Calculated properties

## C3 Hf1 Nb1 W1 (P3m1), (11-20) surface plane, slab thickness = 9.5 Å
r²SCAN results
surface energy per unit area: 3.01 J m⁻²

## As1 Ru1 Se1 (P2_1/c), (100) surface plane, slab thickness = 11.2 Å
PET-OMat-S (machine-learned potential) results
surface energy per unit area: 0.97 J m⁻²

## Ag1 Au4 Pd3 Sn8 (P-3m1), Zn_{Sn} (site 4 of 4), 1 out of 24
GGA-PBEsol results
density of electronic states g(E) within roughly 0.4 eV on either side of the Fermi level: 0.374 states/eV per atom

## Al2 In1 P2 Sb1 (Cm), Se_{P} (next to 3 Al and 1 In), 1 out of 12
r²SCAN results
remark: doubtful
energy of substitution: 0.62 eV

## Pd6 Y1 Zn5 (Cmmm), (010) surface plane, slab thickness = 6.2 Å
GGA-PBEsol results
vacuum work function: 4.48 eV

## C4 Ge1 Si4 Sn1 (Cm), C_{Si}⁰ (4-fold site), simulation box of 30 atoms
LDA results
remark: doubtful: the cells may differ in a second way, such as a distortion that only some of them made, so their differences needn't come from the stated change
density of electronic states g(E) within roughly 0.4 eV on either side of the Fermi level: 0.102 states/eV per atom

## Ag5 Cu4 (Fmm2)
EAM (force field) results
atomic volume: 14.8 Å3/atom

## Au1 Ga1 Te2 (P1)
HSE06+D3(BJ) results
calculated max. energy gap near EF: 0.676 eV
calculated E_LUMO − E_HOMO: 0.676 eV

## Au4 Pt1 Y5 (P4/mmm), (110) surface plane, slab thickness = 7.5 Å
r²SCAN results
vacuum work function: 3.26 eV

## Au2 La2 Ni1 (C2/m), (010) surface plane, slab thickness = 6.0 Å
AM05 results
vacuum work function: 2.57 eV

## Ag2 Au6 Ge1 (Cmmm), (110) surface plane, slab thickness = 13.8 Å
LDA results
remark: doubtful: it includes the strain energy of another functional's geometry
surface energy per unit area: 1.29 J m⁻²

## Al6 Ge5 (R-3c), Ag_{Al}, 1 out of 24
MACE-MPA-0 (machine-learned potential) results
energy of substitution: 0.31 eV